Computed values

1. hexagonal Nb6ZnBi2 intermetallic [#189]: PET-MAD-S 1.6 (machine-learned potential) elastic constant C44 60.01 GPa, Poisson's ratio (Hill average) 0.331, longitudinal speed of sound in a polycrystal 4.467 km/s, transverse speed of sound in a polycrystal 2.248 km/s, elastic Debye temperature 278.3 K
2. Mg3Ga3Si2SbO14 [P321]: DFT (r2SCAN) energy of formation -2.5 eV/atom
3. monoclinic FeCo3Au3 intermetallic [#8], +1.5% uniaxial strain along [100]: DFT (PBEsol) lattice constant a 11.35 Å, lattice constant b 2.720 Å, lattice constant c 6.602 Å, density 14.36 g/cm³, mean distance to the nearest neighbour 2.499 Å, shortest distance from Au to its first shell of neighbours 2.628 Å
4. orthorhombic niobium ruthenium iridium oxide (Nb2RuIrO8) [#44]: DFT (r2SCAN) net moment 0.1 μB/atom
5. tetragonal Ta2Mn3Al intermetallic [#123]: vdW-DF-C09 density of states within about 0.2 eV of the Fermi level 1.069 states/eV per atom, spin polarisation near the Fermi level -72.40 %, largest spin moment on one atom 1.295 μB
6. CoNi7B4 [Amm2], +2% uniaxial strain along [001]: SevenNet-0 (machine-learned potential) volume 9 Å³/atom
7. orthorhombic As2S2Se [#58]: DFT (r2SCAN) shear modulus (Hill average) 27.05 GPa, Young's modulus (Hill average) 60.16 GPa, highest zone-centre vibration of the computed cell 334.0 cm⁻¹, Poisson's ratio (Hill average) 0.112, longitudinal speed of sound in a polycrystal 3.851 km/s, transverse speed of sound in a polycrystal 2.546 km/s
8. rhombohedral hafnium aluminum sulfide (HfAlS2) [#166], on the lattice of HfInS2: WC density of states within about 0.2 eV of the Fermi level 0.431 states/eV per atom, mean Fermi velocity 5.670 10⁵ m/s
9. hexagonal ScNiGa intermetallic [#189], -3% uniaxial strain along [1-100]: DFT (PBEsol) volume 15 Å³/atom
10. Pt4AuCu5 [P4/mmm]: PET-OMat-S (machine-learned potential) shear modulus (Hill average) 52.16 GPa, Young's modulus (Hill average) 142.4 GPa, elastic constant C11 269.8 GPa, elastic constant C12 116.8 GPa, elastic constant C13 158.6 GPa, elastic constant C33 188.4 GPa
11. cubic ordered Mg0.25Zn0.75Se [#215]: DFT (r2SCAN) volume 24 Å³/atom
12. ZrSeS4 [P2/m]: rev-vdW-DF2 bulk modulus 36 GPa